Calculations on KLuBeSe3 [Cmcm] with r2SCAN+rVV10 yield a formation enthalpy of -1.60 eV atom⁻¹.

With r²SCAN, we obtain for GaCu₂CaSi [Imm2, #44] an absolute value of the nuclear quadrupole coupling constant of gallium of 9.55 MHz, a max. NQR freq. (Ga) of 4.86 MHz, a Vzz at the Si nucleus of -1.06 ×10²¹ V/m² and a silicon electric field gradient (EFG) asymmetry parameter of 0.03.

Calculations on PdSc₃ [Immm, #71] with r²SCAN yield an occupation n_3d per Sc atom of 1.8, an occupied Sc 3d band centre relative to EF of -1.26 eV, an occupation n_4d per Pd atom of 9.3 and an occupied Pd 4d band centre relative to EF of -3.78 eV.

With r²SCAN, we obtain for Fe4RuIr3 [I4/mmm] a mean net atomic charge of Fe from Bader analysis of 0.78 e, a mean net atomic charge of Ru from Bader analysis of -0.38 e and a mean net atomic charge of Ir from Bader analysis of -0.91 e.

Calculations on the 119Sn Mössbauer spectrum of SrCa3Sn12 [P4/mmm] with r²SCAN yield an average isomer shift relative to CaSnO₃ or SnO₂ of 2.59 mm/s.

Calculations on V₂NiO₆ [Amm2, #38] with HSE yield a calculated minimum direct band gap of 3.34 eV.

With r²SCAN, we obtain for BiPd₉Mn₂ [P4/mmm, #123] a modulus of rigidity (G) of 49.5 GPa, a Young's modulus E of 134 GPa, a Poisson's coefficient ν of 0.36, a density of 11.3 g/cm3, a bulk modulus of 155 GPa and a universal elastic anisotropy index of 0.73.

Calculations on Y3Se2 [R-3m] with r2SCAN+rVV10 yield an yttrium 4d density of states at the Fermi energy per eV per yttrium atom of 0.67 and a selenium 4p density of states at the Fermi energy per eV per selenium atom of 0.062.

Calculations on HfSnSe4 [P2/m] with r2SCAN+rVV10 yield an occupation n_5d per Hf atom of 2.5, an occupation n_5s per Sn atom of 1.3, an occupied Sn 5s band centre relative to EF of -7.75 eV, an occupation n_5p per Sn atom of 2.0, an occupation n_4p per Se atom of 4.5 and an occupied Se 4p band centre relative to EF of -2.25 eV.

Calculations on Rb₄As₂O₇ [C2, #5] with r2SCAN shifted to the HSE06 gap yield a refractive index n for 589 nm light polarised at 38° to the c axis of 1.62, a refractive index along the b axis at 589 nm of 1.64 and a refractive index for 589 nm light polarised at an angle of 24° to the a-axis of 1.65.

Calculations on Rb₃SiF₇ [P4/mbm, #127] with r²SCAN yield a minimum Si–F interatomic distance of 1.69 Å and a minimum Rb–F interatomic distance of 2.81 Å.

Calculations on In₂Pt₃Pd₃ [Pmmm, #47] with r²SCAN yield an Im ε_inter at ħω = 0.5 eV of 40, an Im ε_inter at ħω = 0.75 eV of 33, an Im ε_inter at ħω = 1 eV of 29, an Im ε_inter at ħω = 1.25 eV of 28, an Im ε_inter at ħω = 1.5 eV of 34 and an Im ε_inter at ħω = 2 eV of 27.

Calculations on C15 Ir₂La with r²SCAN yield an occupation n_5d per La atom of 2.2, an occupied La 5d band centre relative to EF of -3.09 eV, an occupation n_4f per La atom of 0.3, an occupied La 4f band centre relative to EF of -2.02 eV, an occupation n_5d per Ir atom of 7.9 and an occupied Ir 5d band centre relative to EF of -2.71 eV.

Calculations on AgTiO(PO4) [Pna21] with r²SCAN yield a volume per atom of 12.9 Å^3/atom.

With r²SCAN, we obtain for IrCaSr₂O₆ [Fm-3m, #225] an abs(m_spin) on Ir (SOC) of 1.08 Bohr magnetons and an abs(m_spin) on O (SOC) of 0.14 Bohr magnetons.

Calculations on CuAsO₃ [R-3, #148] with r²SCAN (remark: elastically unstable) yield a C11 of 246 GPa, a C12 of 62.8 GPa, a C13 of 52.9 GPa, a C33 of 100 GPa, a C44 of -19.3 GPa and a C14 of 0.1 GPa.

Calculations on Ir₃Cr₂Mg [P4/mmm, #123] with r²SCAN yield an Im ε_inter at ħω = 0.5 eV of 95, an Im ε_inter at ħω = 0.75 eV of 66, an Im ε_inter at ħω = 1 eV of 62, an Im ε_inter at ħω = 1.25 eV of 55, an Im ε_inter at ħω = 1.5 eV of 43 and an Im ε_inter at ħω = 2 eV of 25.

With r2SCAN+rVV10, we obtain for Sb₂CNH₃F₁₄ [P2₁/m, #11] an electron m* at 8° relative to [10−1] of 1.0 m_0, an electron effective mass me* along the b direction of 1.1 m_0 and an electron m* at 21° relative to [101] of 1.4 m_0.

Calculations on Ta2Ru5SnB2 [P4/mbm] with r²SCAN yield a Bader volume averaged over Ta sites of 13.4 Å³, a Bader volume averaged over Ru sites of 15.5 Å³, a Bader volume averaged over Sn sites of 14.4 Å³ and a Bader volume averaged over B sites of 7.2 Å³.

Calculations on CdAg₂SiTe₂Se₂ [Fmm2, #42] with r2SCAN+rVV10 yield an electron effective mass along a of 0.11 m_0, an electron effective mass me* along the b direction of 0.11 m_0 and an effective electron mass in the c direction of 0.14 m_0.

With r²SCAN, we obtain for InPt₂Mg₃La₃ [P-62m, #189] an Im ε_inter at ħω = 0.5 eV of 81, an Im ε_inter at ħω = 0.75 eV of 45, an Im ε_inter at ħω = 1 eV of 40, an Im ε_inter at ħω = 1.25 eV of 35, an Im ε_inter at ħω = 1.5 eV of 30 and an Im ε_inter at ħω = 2 eV of 16.

Calculations on BiRa₂RbO₅ [Immm, #71] with r²SCAN yield a volume per atom of 20.1 Å^3/atom.

Calculations on Mo4Fe2C [Fd-3m] with r²SCAN yield a minimum Mo–C interatomic distance of 2.14 Å and a minimum Mo–Fe interatomic distance of 2.46 Å.

With r²SCAN, we obtain for RhSbO₄ [Cmmm, #65] an interband transition threshold of 1.89 eV, a fraction of incident sunlight absorbed by an opaque specimen of 80 %, a visible light transmittance of a 10 nm film of 75 %, a width of the hyperbolic region of 0.00 eV and an absorptive part ε2 of the interband dielectric function averaged from 800 to 2500 nm of 0.08.